Calculated properties

C30H8F10N4 in P-1 by r²SCAN+rVV10 => average Bader charge of C 0.37 e, average Bader charge of H 0.11 e, average Bader charge of N -1.29 e, average Bader charge of F -0.67 e
orthorhombic Ti2Rh5Pt in Pbam by r2SCAN => average Bader charge of Ti 1.58 e, average Bader charge of Rh -0.46 e, average Bader charge of Pt -0.84 e
rhombohedral Cs8HBr4Cl3 in R-3m by r²SCAN+rVV10 => average Bader charge of Cs 0.83 e, average Bader charge of H -0.78 e, average Bader charge of Br -0.83 e, average Bader charge of Cl -0.85 e
monoclinic PdAu2Bi6 in P2_1/c by r²SCAN+rVV10 => average Bader charge of Pd -0.53 e, average Bader charge of Au -0.68 e, average Bader charge of Bi 0.31 e